Calculated properties

* a-SiO2 with a surface fluorine concentration of 4.1 at./nm², etch step (*O)2SiF2 + CF2(g) → (*O)SiF2-CF2-*O (CF2 inserting into the Si-O back bond), before its 1.61 Å bond breaks, one Si at the site has bonded neighbors F at 1.56, 1.58 Å and O at 1.60, 1.61 Å, simulation cell area 1.45 nm²: r2SCAN+rVV10 (remark: one patch of a glass that a learned potential made; one site of one small amorphous model; the surface is metastable, as it has a lower form) change in outward dipole moment per cell from the initial surface to the transition state 0.06 e Å, change in the slab's outward dipole per simulation cell from the unreacted surface to the products before desorption -0.09 e Å
* hafnium dioxide (Pca21), fluorine at an interstitial site: r²SCAN distance between F and its nearest neighbor Hf in the +1 charge state 2.05 Å
* reaction MoO2(NH2)Cl2* → MoO2(NH2)Cl* + Cl* on β-Mo2N(001): non-spin-polarized r2SCAN+rVV10//rev-vdW-DF2 (remark: the same calculation in rev-vdW-DF2 missed its lab check; these minima needn't be the lowest) forward barrier height from the neighbouring reactant-side minimum to the transition state 0.079 eV, reverse activation barrier from the local minimum immediately after the transition state 0.226 eV
* zinc-blende boron nitride, substitutional cobalt impurity at the boron site: r2SCAN with HSE06 band edges (remark: less sure for a partly filled d or f shell; the host's gap may be too narrow; this method missed its lab check) (+/2+) double donor level above the valence band 0.62 eV, (+/2+) double donor level below the conduction band 5.17 eV, (0/+) donor level above the valence band 1.61 eV, (0/+) donor level below the conduction band 4.18 eV, (−/0) acceptor level above the valence band 2.67 eV, (−/0) acceptor level below the conduction band 3.12 eV
* an extra Al atom in amorphous Ru50Ti50, relaxed from the largest voids, mean over sites: PBEsol on r2SCAN geometries (remark: the same calculation in r2SCAN missed its lab check; a learned potential made the glass; other atoms move most in some hops; some hops don't start from their lowest state; the glass settled further at some sites; single hops understate the barrier to diffusion) migration barrier of the lowest-energy single hop, relative to its starting site 1.43 eV
* gas-phase dissociative ionization e⁻ + SeMe(SMe) → Se(SMe) + CH3⁺ + 2 e⁻: CCSD(T)//ωB97X-D3(BJ) (remark: not checked against measurements) thermochemical threshold at 0 K 12.10 eV
* H2F3⁻-mediated Ge–Si bond scission in the SiGe model cluster GeH2(SiH3)-SiH3 in water, microsolvated by 3 additional H2O, c(etchant) = 1 mol/L, direct path without an adduct: r2SCAN-D4/SMD//B3LYP-D4 (remark: this method missed its lab check; the change with temperature is unreliable; ωB97M-V's barriers for Ge and SiGe are far above those from measured etch rates) log10 of the reaction rate per bond in 1/s from the Eyring equation at 80 °C with 1 M etchant -12.4
* gaseous Mo(NH3)⁻, sextet, anion of: amminemolybdenum: B2GP-PLYP-D3(BJ)//ωB97X-D3(BJ) (remark: spin-contaminated; the ion is at best metastable) electronic energy of the octet relative to the sextet 0.33 eV
* TlMo3Te3 (P63/m), r2SCAN-optimized geometry: r²SCAN (remark: without dispersion, so weakly bound layers or chains may lie too far apart; its Fermi surface is small, so slight doping could change this greatly) specific Sharvin conductance, (0001) plane 0.0951 ×10¹⁵ S/m², specific Sharvin conductance, (10-10) plane 0.00608 ×10¹⁵ S/m², specific Sharvin conductance, (11-20) plane 0.00620 ×10¹⁵ S/m², specific Sharvin conductance, (10-11) plane 0.0835 ×10¹⁵ S/m²
* single interstitial Ni atom in a-CaMgSi2O6, total charge 0, sample mean over the set of cells: r2SCAN+rVV10 on r2SCAN geometries (remark: not checked against measurements; a learned potential made the glass) migration energy barrier to a distance of 10 Å, referenced to the lowest site 2.04 eV
* In-Ga-Zn oxide (amorphous, 3:1:2 metal atomic ratio), O atom (bonded to 3 In and 1 Ga; 3.93 Å from the defect) at an O vacancy (charge +2; the missing O was bonded to 2 In and 1 Ga; nearest metals In at 2.2 Å, In at 2.5 Å, Ga at 3.0 Å, Ga at 3.1 Å and In at 3.3 Å): HSE06 on r2SCAN geometries (remark: such values missed their lab check; a learned potential made the glass; includes a lasting rearrangement of the glass) ¹⁷O QCC (C_Q) 3.37 MHz
* gallium(III) nitride (P63mc), brittle cleavage parallel to the (10-10) crystallographic plane, B4 structure, cut through a 1.84 Å interplanar gap, each side ending in Ga and N atoms: PBEsol on rescaled r2SCAN geometries (remark: not checked against measurements) Griffith work of fracture after relaxation in a 1×1 in-plane cell (both fracture surfaces together) 3.55 J/m², ideal work of separation W_sep to create two unrelaxed surfaces 4.57 J/m², peak cohesive stress in unrelaxed cleavage, approximated by the stress at r2SCAN's peak-stress opening 36.1 GPa
* H2PO4⁻-induced splitting of the Si–N bond of the water-solvated silicon nitride cluster Si(NH2)3-N(SiH3)2, 3 additional explicit water molecules, 1 M etchant, associative mechanism: ωB97M-V/SMD//B3LYP-D4 (remark: this method missed its lab check) relative electronic energy of the product complex (separated reactants set to zero) -133.8 kJ/mol
* amorphous InGaZnO4 (cooled at 3 K/ps), O atom (bonded to 2 In, 1 Ga and 1 Zn; to 2 In and 1 Zn without the defect; 2.82 Å from the defect) at an O vacancy holding two H (charge +2; as one H on metal and a hydroxyl; the missing O was bonded to 3 In and 1 Zn; nearest metals In at 2.1 Å, In at 2.1 Å, In at 2.6 Å, Zn at 2.7 Å and Ga at 3.2 Å): r²SCAN (remark: such values missed their lab check; a learned potential made the glass) ¹⁷O QCC (C_Q) -3.46 MHz, EFG asymmetry parameter η 0.72
* dissociation of RuO(Me-amd)* into Ru(Me-amd)* and O* on the Ru(10-15) surface, Me-amd: N,N'-dimethylacetamidinate: optB88-vdW//rev-vdW-DF2 (remark: the same calculation in rev-vdW-DF2 missed its lab check) activation energy from the adsorbed reactant 0.61 eV
* gas-phase reaction PdCp(allyl) + H2 → PdCpH + propene: PBE0-D3(BJ) (remark: not checked against measurements; oxidative addition wasn't searched) ΔH‡ (298 K), one step, relative to separated reactants 120.3 kJ/mol, ΔS^‡ of the elementary step at 298 K and 1 bar, vs. separated reactants -107 J/(mol K)